1. rhombohedral Hf5N4Tl [R-3m, No. 166], (10-110) facet: RPBE DFT (RPBE) adsorption energy for H* -0.49 eV, ΔE_ads(OH) at the RPBE level -1.642 eV, ΔE_H* − ΔE_OH* from RPBE 1.15 eV
2. NaTlBi [Pnma]: r²SCAN+rVV10 shear elastic modulus 6 GPa, modulus of elasticity in tension 17 GPa
3. anti-CdI2-type CTa2, (01-12) facet: r2SCAN specific surface energy 3.15 J/m²
4. scheelite-type O4ScV: r2SCAN shear elastic modulus 52 GPa, modulus of elasticity in tension 143 GPa
5. FeSi2 [P4/mmm]: r2SCAN mean formation energy of a set of vacancies 0.85 eV
6. monoclinic InO4Os [P21/c, No. 14]: HSE06 theoretical min. direct gap 1.73 eV
7. Mg6TiO8 [Fm-3m]: HSE06 formation enthalpy -2.87 eV atom⁻¹
8. LiNbO3-type FeO3Sc: HSE06 (on a learned potential's structures, which DFT didn't relax again where its forces were small, with any size correction from that potential's own relaxations, and in HSE06's lattice) HSE06 migration barrier of interstitial Cu along the lowest-energy path 1.371 eV
9. AlTaO4 [I41md]: r2SCAN ΔG_O* − ΔG_OH* 1.79 eV, free energy of adsorption ΔG_ads of OH 1.56 eV
10. FeB-type SiTi [Pnma, No. 62]: LDA theoretical bandgap energy 0.00 eV; vs measured: band gap = 0 eV (metallic, no gap)
11. monoclinic Cd2MgTe3 [Cc, No. 9]: r²SCAN+rVV10 formation enthalpy -0.69 eV atom⁻¹
12. monoclinic Al2As3Ga [Cc, No. 9]: r2SCAN total magnetic moment per atom 0.00 Bohr magnetons per atom
13. orthorhombic RhW [Pmma, No. 51], (001) facet: r2SCAN meta-GGA (r2SCAN) adsorption energy for *O -1.25 eV, meta-GGA (r2SCAN) adsorption energy for *C 1.50 eV, r²SCAN adsorption energy difference ΔE_C* − ΔE_O* 2.751 eV
14. BaAu4Al4 [I4/m]: r2SCAN formation enthalpy -0.64 eV atom⁻¹
15. rhombohedral AlS [R3m, No. 160]: the study of doping limits (r²SCAN+rVV10, against HSE06's band edges) upper limit of the Fermi level under n-type doping, measured down from the CBM -0.86 eV, lowest Fermi level attainable by p-type doping, referenced to the VBM 0.07 eV
16. hexagonal Hf5Sc [P-62m, No. 189]: r2SCAN area fraction of {0001} facets in the Wulff shape 8.1 %
17. orthorhombic Hf3N2 [Immm, No. 71], (150) facet: r2SCAN specific surface energy 2.07 J/m²
18. monoclinic S4Sc8Se3 [C2/m, No. 12]: r2SCAN shear elastic modulus 47 GPa, modulus of elasticity in tension 119 GPa
19. orthorhombic CaO6Ru2Sr [Pmc21, No. 26]: r2SCAN mean atomic volume 11.8 Å³/atom
20. tetragonal Fe3Pd4 [I4/mmm, No. 139]: r2SCAN mean atomic volume 13.9 Å³/atom
21. tetragonal RhTa [P4/mmm, No. 123]: PBEsol formation enthalpy -0.48 eV atom⁻¹
22. stannite-type Cu2HgSiTe4, (001) facet: r²SCAN+rVV10 ionization potential (IP) 4.77 eV
23. trigonal InSbSi [P-3m1, No. 164]: r²SCAN+rVV10 mean atomic volume 29.4 Å³/atom
24. rhombohedral Br4Rb6S [R-3c, No. 167], (11-20) facet: r²SCAN+rVV10 specific surface energy 0.16 J/m²